Calculated properties

EAM (force field) gives rhombohedral CoCu5Al (space group R3m) a lowest optical phonon at the zone centre (negative if imaginary) of 36.85 cm⁻¹.
PET-OMat-S (machine-learned potential) gives ZrInSeS (space group R3m) a lowest optical phonon at the zone centre (negative if imaginary) of 14.43 cm⁻¹.
PET-OMat-S (machine-learned potential) predicts that Ni2Sn3 (space group P63/mmc) has a lowest optical phonon at the zone centre (negative if imaginary) of 57.49 cm⁻¹.
MACE-MPA-0 (machine-learned potential) predicts that PbSbO2I (space group P21/m) has a lowest optical phonon at the zone centre (negative if imaginary) of 41.53 cm⁻¹.
EAM (force field) predicts that tetragonal TiPtAuCu (space group I-4m2) has a lowest optical phonon at the zone centre (negative if imaginary) of 96.50 cm⁻¹.
GGA-PBEsol gives tetragonal FeAlGe (space group P4/nmm) a lowest optical phonon at the zone centre (negative if imaginary) of 150.4 cm⁻¹.
GGA-PBEsol predicts that trigonal Rb2LiIrH6 (space group P-3m1) has a lowest optical phonon at the zone centre (negative if imaginary) of 58.05 cm⁻¹.
GGA-PBEsol predicts that tetragonal Sc3CoZn2 (space group P4/mmm) has a lowest optical phonon at the zone centre (negative if imaginary) of 98.68 cm⁻¹.
MACE-MPA-0 (machine-learned potential) gives Ca2GeP2 (space group Cmc21) a lowest optical phonon at the zone centre (negative if imaginary) of 72.42 cm⁻¹.
PET-MAD-S 1.6 (machine-learned potential) predicts that rhombohedral Mg2Cd3Se3Te2 (space group R3m) has a lowest optical phonon at the zone centre (negative if imaginary) of 24.74 cm⁻¹.
GGA-PBEsol gives monoclinic Fr2Zn2Te3 (space group C2/m) a lowest optical phonon at the zone centre (negative if imaginary) of -28.98 cm⁻¹.
PET-MAD-S 1.6 (machine-learned potential) predicts that orthorhombic Mo2Si3C5 (space group Imm2) has a lowest optical phonon at the zone centre (negative if imaginary) of 108.7 cm⁻¹.
PET-MAD-S 1.6 (machine-learned potential) predicts that tetragonal CaMg2Cu2 (space group I4/mmm) has a lowest optical phonon at the zone centre (negative if imaginary) of 118.5 cm⁻¹.
GGA-PBEsol predicts that orthorhombic InGaSSe (space group Pmn21) has a lowest optical phonon at the zone centre (negative if imaginary) of 44.03 cm⁻¹.
Stillinger-Weber (force field) predicts that monoclinic Cd5S2SeTe2 (space group Cm) has a lowest optical phonon at the zone centre (negative if imaginary) of 63.28 cm⁻¹.
GGA-PBEsol gives V2MoAu (space group P4/nmm) a lowest optical phonon at the zone centre (negative if imaginary) of 61.38 cm⁻¹.
MACE-MPA-0 (machine-learned potential) gives rhombohedral Fe3AlGe (space group R-3m) a lowest optical phonon at the zone centre (negative if imaginary) of 103.2 cm⁻¹.
PET-OMAD-S (machine-learned potential) predicts that rhombohedral MgZn4S3Te2 (space group R3m) has a lowest optical phonon at the zone centre (negative if imaginary) of 24.35 cm⁻¹.
GGA-PBEsol gives tetragonal Zr2Ni2GeSb (space group I-42d) a lowest optical phonon at the zone centre (negative if imaginary) of 99.07 cm⁻¹.
GGA-PBEsol predicts that hexagonal BaIrGa2 (space group P63/mmc) has a lowest optical phonon at the zone centre (negative if imaginary) of 41.06 cm⁻¹.
GGA-PBEsol gives cubic Co2AlSi (space group Fm-3m) a lowest optical phonon at the zone centre (negative if imaginary) of 237.1 cm⁻¹.
GGA-PBEsol gives MnNbO4 (space group I-4m2) a lowest optical phonon at the zone centre (negative if imaginary) of 128.6 cm⁻¹.
GGA-PBEsol predicts that SrPS4 (space group P-1) has a lowest optical phonon at the zone centre (negative if imaginary) of 43.74 cm⁻¹.
GGA-PBEsol gives tetragonal La4YIn5 (space group P4/mmm) a lowest optical phonon at the zone centre (negative if imaginary) of 38.69 cm⁻¹.
GGA-PBEsol gives tetragonal LaRuNiAs2 (space group P4/nmm) a lowest optical phonon at the zone centre (negative if imaginary) of 90.12 cm⁻¹.
GGA-PBEsol predicts that rhombohedral Nb6Ru7 (space group R-3m) has a lowest optical phonon at the zone centre (negative if imaginary) of -48.34 cm⁻¹.
GGA-PBEsol gives Pt2GeSi2 (space group P21/m) a lowest optical phonon at the zone centre (negative if imaginary) of 74.15 cm⁻¹.
GGA-PBEsol gives Mg2Pd3Zn4 (space group C2/m) a lowest optical phonon at the zone centre (negative if imaginary) of 79.20 cm⁻¹.
GGA-PBEsol gives PdCu4 (space group C2/m) (remark: doubtful: it relaxed to a cell whose proportions differ from the given one's by over 8%) a lowest optical phonon at the zone centre (negative if imaginary) of 148.8 cm⁻¹.
PET-MAD-S 1.6+D3(BJ) (machine-learned potential) predicts that monoclinic Sn3S4Se2 (space group C2/m) has a lowest optical phonon at the zone centre (negative if imaginary) of 51.13 cm⁻¹.
GGA-PBEsol gives tetragonal Rh5AgIn4 (space group P4/mmm) a lowest optical phonon at the zone centre (negative if imaginary) of 57.77 cm⁻¹.
PET-OMat-S+D3(BJ) (machine-learned potential) predicts that rhombohedral MgCd3ZnTe5 (space group R3m) has a lowest optical phonon at the zone centre (negative if imaginary) of 18.26 cm⁻¹.